LuAuGe [P63mc, No. 186]; r²SCAN; width of the hyperbolic range of photon energy 0.00 eV; chroma C* 5; lightness L* 79; redness a* -1; yellowness b* -5; share of sunlight that a flat surface absorbs 49 %
CaPdBN [P4/nmm]; r²SCAN; width of the hyperbolic range of photon energy 0.52 eV; chroma C* 5; lightness L* 63; redness a* 5; yellowness b* -2; least plasma energy over polarisations 0.81 eV
LiPt6Sb [Fm-3m, No. 225]; r²SCAN; width of the hyperbolic range of photon energy 0.00 eV; chroma C* 2; lightness L* 82; redness a* -2; yellowness b* 1; least plasma energy over polarisations 4.45 eV
pyrite-type RhO2; r²SCAN; width of the hyperbolic range of photon energy 0.00 eV; chroma C* 4; lightness L* 59; redness a* 0.00; yellowness b* -4; least plasma energy over polarisations 2.42 eV
ScNiSi [Pnma]; r2SCAN+rVV10; width of the hyperbolic range of photon energy 0.00 eV; chroma C* 5; lightness L* 74; redness a* 3; yellowness b* 5; least plasma energy over polarisations 2.44 eV
SrBi2 [Cmcm, No. 63]; r²SCAN; width of the hyperbolic range of photon energy 0.73 eV; chroma C* 7; lightness L* 76; redness a* 7; yellowness b* 0.00; least plasma energy over polarisations 1.43 eV
nevskite (BiSe) [P-3m1, No. 164]; r2SCAN+rVV10; width of the hyperbolic range of photon energy 0.00 eV; plasmonic quality −ε1/ε2 at 633 nm 0.00
CaPt2Al2 [P4/nmm, No. 129]; r²SCAN; width of the hyperbolic range of photon energy 0.00 eV; chroma C* 9; lightness L* 86; redness a* 0.00; yellowness b* 9; least plasma energy over polarisations 3.35 eV
RuB [P-6m2]; r²SCAN; width of the hyperbolic range of photon energy 0.27 eV; chroma C* 4; lightness L* 73; redness a* 2; yellowness b* 4; least plasma energy over polarisations 3.77 eV
MgAlB4 [P6/mmm, No. 191]; r²SCAN; width of the hyperbolic range of photon energy 0.16 eV; chroma C* 8; lightness L* 72; redness a* -6; yellowness b* 5; least plasma energy over polarisations 5.47 eV
Li9Hg [R-3m]; r²SCAN; width of the hyperbolic range of photon energy 0.00 eV; chroma C* 3; lightness L* 96; redness a* -2; yellowness b* 3; least plasma energy over polarisations 5.43 eV
Ca2Mg2Hg [I4/mmm, No. 139]; r²SCAN; width of the hyperbolic range of photon energy 0.00 eV; chroma C* 6; lightness L* 91; redness a* -2; yellowness b* 6; least plasma energy over polarisations 5.34 eV
LuSi2 [P6/mmm]; r2SCAN+rVV10; width of the hyperbolic range of photon energy 0.00 eV; chroma C* 3; lightness L* 87; redness a* 0.00; yellowness b* 3; least plasma energy over polarisations 5.87 eV
LuIrGe [Pnma]; r²SCAN; width of the hyperbolic range of photon energy 0.00 eV; chroma C* 0.00; lightness L* 71; redness a* 0.00; yellowness b* 0.00; least plasma energy over polarisations 1.98 eV
Ti2AuN [P63/mmc]; r2SCAN+rVV10; width of the hyperbolic range of photon energy 0.00 eV; chroma C* 3; lightness L* 78; redness a* -3; yellowness b* 1; least plasma energy over polarisations 2.22 eV
ScPtSn [Pnma]; r²SCAN; width of the hyperbolic range of photon energy 0.00 eV; chroma C* 2; lightness L* 72; redness a* -1; yellowness b* -2; least plasma energy over polarisations 3.20 eV
NbSiS4 [C2/m, No. 12]; r²SCAN; width of the hyperbolic range of photon energy 0.28 eV; chroma C* 9; lightness L* 49; redness a* 8; yellowness b* -5; least plasma energy over polarisations 0.13 eV
KNa2Li2Bi4 [I4/mmm, No. 139]; r2SCAN+rVV10; width of the hyperbolic range of photon energy 2.31 eV; chroma C* 8; lightness L* 88; redness a* -3; yellowness b* 7; least plasma energy over polarisations 0.88 eV
RbTh2Se6 [Immm, No. 71]; r2SCAN+rVV10; width of the hyperbolic range of photon energy 1.37 eV; chroma C* 6; lightness L* 52; redness a* 6; yellowness b* -2; least plasma energy over polarisations 0.05 eV
HfZr3OBr4 [R3m]; r2SCAN+rVV10; width of the hyperbolic range of photon energy 0.00 eV; chroma C* 6; lightness L* 64; redness a* 3; yellowness b* -5; share of sunlight that a flat surface absorbs 67 %
SrAuSn3 [I4mm, No. 107]; r²SCAN; width of the hyperbolic range of photon energy 0.00 eV; chroma C* 3; lightness L* 80; redness a* -1; yellowness b* -3; least plasma energy over polarisations 2.26 eV
InMo6Se8 Chevrel phase; r²SCAN; width of the hyperbolic range of photon energy 0.00 eV; chroma C* 2; lightness L* 70; redness a* 2; yellowness b* 0.00; least plasma energy over polarisations 1.38 eV
NaCdBi [Pnma]; r2SCAN+rVV10; width of the hyperbolic range of photon energy 0.00 eV; chroma C* 4; lightness L* 75; redness a* 2; yellowness b* -4; share of sunlight that a flat surface absorbs 54 %
LuCo2Si2 [I4/mmm, No. 139]; r²SCAN; width of the hyperbolic range of photon energy 0.00 eV; chroma C* 8; lightness L* 73; redness a* 5; yellowness b* 6; least plasma energy over polarisations 3.57 eV